DFT results

Li2FeCl4 in Cmmm by HSE06 → sizes of the largest moments within atomic spheres (Fe) 3.61 μB
α-germanium telluride, positive charge carriers (holes) by HSE06 with spin–orbit coupling → Seebeck coefficient at 900 K (doping 1e+18 per cm³) 110 μV/K
Tl2CrCl3F in Cmmm, No. 65 by r2SCAN+U+rVV10 → electron density of states mass 0.36 m_e, effective density of conduction states at 300 K 5.4e+18 per cm³, distance to the next conduction band of its spin 0.54 eV, hole mass 4.3 m_e, hole density of states mass 9.5 m_e, effective density of valence states at 300 K 7.3e+20 per cm³
SnAs4Te7 in P-3m1, electrons by HSE06 with spin–orbit coupling → Seebeck coefficient at 600 K (doping 1e+18 per cm³) 16 μV/K, Seebeck coefficient at 600 K (doping 1e+20 per cm³) -135 μV/K, Seebeck coefficient at 600 K (doping 1e+21 per cm³) -86 μV/K
MgNb4O10 in P1, No. 1 by HSE06 with spin–orbit coupling → undoped Seebeck coefficient (third, 600 K) 64 μV/K
NaBaP3O9 in P212121, No. 19, temperature: 600 K by r2SCAN → frequency below which heat is carried (90%) 542 cm-1
ThIr2Zn2 in P4/mmm, No. 123, 193Ir Mössbauer spectrum by r2SCAN → quadrupole splitting (Ir) -4.25 mm/s, field gradient Vzz (Ir) -27.6 ×10²¹ V/m², field gradient's asymmetry (Ir) 0.00
CrPd14As in Amm2, No. 38 by r2SCAN with spin–orbit coupling → orbital moments (spins along b, Cr) 0.049 μB, orbital moments (spins along b, As) 0.002 μB, orbital moments (spins along c, Cr) 0.022 μB, orbital moments (spins along c, As) 0.002 μB
zinc-blende ZnS, substitutional Cl impurity at the S site (ClS) by r2SCAN with HSE06 band edges → transition level above valence band (0/-1) 3.36 eV, transition level below conduction band (0/-1) 0.01 eV
a-Ti0.7Hf0.3O2/InGaAs2 interface by r2SCAN (remark: a learned potential made the glass; this method failed its lab check) → insulator density 4.977 g/cm³, insulator's optical permittivity 4.516
Zr4IrAu in P4/mmm, 197Au Mössbauer spectrum by r2SCAN → quadrupole splitting (Au) -2.06 mm/s, field gradient Vzz (Au) -19.4 ×10²¹ V/m², field gradient's asymmetry (Au) 0.00
CaIrInGa in C2/m by r2SCAN → quadrupole coupling size (Ir) 181 MHz, highest NQR line (Ir) 99.1 MHz
strontium orthogermanate in Ama2, No. 40 by r2SCAN → rms displacement at 298 K (Sr, a) 0.118 Å, rms displacement at 298 K (Sr, b) 0.115 Å, rms displacement at 298 K (Sr, c) 0.092 Å, rms displacement at 298 K (Ge, a) 0.083 Å, rms displacement at 298 K (Ge, b) 0.084 Å, rms displacement at 298 K (Ge, c) 0.072 Å
Bi (0001) deposited on Sr-ended SrMoO3 (001) by r2SCAN+rVV10 → spacing 3.21 Å
ZnZrNb2O8 in P2, No. 3 by r2SCAN with HSE06 band edges → n type limit below conduction band 0.82 eV
IrPt in R-3m, No. 166, 193Ir Mössbauer spectrum by r2SCAN → quadrupole splitting (Ir) 0.51 mm/s, field gradient Vzz (Ir) 3.31 ×10²¹ V/m², field gradient's asymmetry (Ir) 0.00
NbFexRh1−xP (x = 0.25) in Pnma, No. 62, random solid solution by r2SCAN → mixing energy 5.6 meV/atom, interaction parameter 0.090 eV per shared site, net spin moment 0.13 μB/atom, volume above Vegard's law 0.7 %
La3Co2Zn4 in C2/m, No. 12 by r2SCAN with spin–orbit coupling → orbital moments (spins along [−0.27 0 1], Co) 0.087 μB, orbital moments (spins along [403], Co) 0.086 μB
Ga2TiO5 in C2/c, No. 15, temperature: 300 K by r2SCAN → frequency below which heat is carried in 100 nm grains (50%) 106 cm-1, frequency below which heat is carried in 100 nm grains (90%) 340 cm-1
Sn3VBr8 in R-3m, No. 166 by r2SCAN with spin–orbit coupling → orbital moments (spins along [0.35 0.69 1], V) -0.009 μB, orbital moments (spins along [0.50 1 −0.10], V) -0.009 μB
La3Au2As4 in C2/m, No. 12 by r2SCAN+rVV10 → elastic constant (C44) 34.6 GPa
La4YN4 in C2/m, No. 12 by r2SCAN → volume 19.7 Å³/atom
VSn2 on GaN(000-1) by r2SCAN → interface energy 1.30 J/m²
SrAuF6 in C2/m, No. 12, 197Au Mössbauer spectrum by r2SCAN → quadrupole splitting (Au) 2.32 mm/s, field gradient Vzz (Au) 21.2 ×10²¹ V/m², field gradient's asymmetry (Au) 0.43